crystal	system	method	remark	result
single H2 molecule in an interstitial position in amorphous 1:5 In-Zn oxide	Fermi level at the conduction band minimum, against H2 gas	HSE06 (relaxed in HSE06)	a learned potential made the glass; not checked against measurements	spread (1σ) in formation energy over sites adjacent to voids for H2 that stays intact at charge 0 0.05 eV
single O2 molecule in an interstitial position in amorphous InGaZnO4 cooled from the melt at 270 K/ps	Fermi level at the conduction band minimum, against O2 gas	HISS	a learned potential made the glass; not checked against measurements, and a related check on crystals missed; without dispersion	site-to-site standard deviation of the formation energy E_f in the 0 charge state (sites beside voids) 0.37 eV; site-to-site standard deviation of the formation energy E_f in the -1 charge state (sites beside voids) 0.24 eV; site-to-site standard deviation of the formation energy E_f in the -2 charge state (sites beside voids) 0.45 eV
single H2 molecule in an interstitial position in amorphous 1:2 In-Zn oxide	Fermi level at the conduction band minimum, against H2 gas	HISS	a learned potential made the glass; not checked against measurements	spread (1σ) in formation energy over sites adjacent to voids for H2 that stays intact at charge 0 0.15 eV
an interstitial N2 molecule in amorphous In-Ga-Zn oxide (In:Ga:Zn = 4:1:1)	Fermi level at the conduction band minimum, against N2 gas	HISS	a learned potential made the glass; not checked against measurements; without dispersion	site-to-site standard deviation of the formation energy E_f in the 0 charge state (sites beside voids) 0.34 eV
interstitial H2 molecule in 5:1:3 amorphous In-Ga-Zn oxide (ratio In:Ga:Zn)	Fermi level at the conduction band minimum, against H2 gas	r²SCAN	a learned potential made the glass; not checked against measurements	spread (1σ) in formation energy over sites adjacent to voids for H2 that stays intact at charge 0 0.15 eV
one added water molecule (whole or as two hydroxyls) in amorphous In-Ga oxide (In:Ga = 1:1)	Fermi level at the conduction band minimum, against water vapour	HSE	a learned potential made the glass; not checked against measurements, and a related check on crystals missed; without dispersion	standard deviation over sites beside voids of the formation energy (charge 0, as two hydroxyls) 0.22 eV; standard deviation over sites beside voids of the formation energy (charge 0, as a whole molecule) 0.29 eV
interstitial O2 molecule in 1:3:2 amorphous In-Ga-Zn oxide (ratio In:Ga:Zn)	Fermi level at the conduction band minimum, against O2 gas	HSE06 (relaxed in HSE06)	a learned potential made the glass; not checked against measurements, and a related check on crystals missed; without dispersion	site-to-site standard deviation of the formation energy E_f in the 0 charge state (sites beside voids) 0.29 eV; site-to-site standard deviation of the formation energy E_f in the -1 charge state (sites beside voids) 0.24 eV; site-to-site standard deviation of the formation energy E_f in the -2 charge state (sites beside voids) 0.37 eV
an interstitial N2 molecule in amorphous In-Ga oxide (In:Ga = 2:1)	Fermi level at the conduction band minimum, against N2 gas	HISS	a learned potential made the glass; not checked against measurements; without dispersion	site-to-site standard deviation of the formation energy E_f in the 0 charge state (sites beside voids) 0.68 eV
an interstitial H2 molecule in amorphous In-Ga-Zn oxide (In:Ga:Zn = 2:3:1)	Fermi level at the conduction band minimum, against H2 gas	r²SCAN	a learned potential made the glass; not checked against measurements	spread (1σ) in formation energy over sites adjacent to voids for H2 that stays intact at charge 0 0.15 eV
an interstitial H2 molecule in amorphous In2O3	Fermi level at the conduction band minimum, against H2 gas	r²SCAN	a learned potential made the glass; not checked against measurements	spread (1σ) in formation energy over sites adjacent to voids for H2 that stays intact at charge 0 0.06 eV
an interstitial N2 molecule in amorphous In-Ga-Zn oxide (In:Ga:Zn = 4:2:3)	Fermi level at the conduction band minimum, against N2 gas	HISS	a learned potential made the glass; not checked against measurements; without dispersion	site-to-site standard deviation of the formation energy E_f in the 0 charge state (sites beside voids) 0.40 eV
an interstitial H2 molecule in amorphous Ga-Zn oxide (Ga:Zn = 1:2)	Fermi level at the conduction band minimum, against H2 gas	r²SCAN	a learned potential made the glass; not checked against measurements	spread (1σ) in formation energy over sites adjacent to voids for H2 that stays intact at charge 0 0.08 eV